Computed values

Formula  Symmetry  System  Theory  DOS within ~0.2 eV of EF [states/eV per atom]
tetragonal V8W  No. 139  (101) slab, 8.5 Å film  GGA-PBEsol  1.403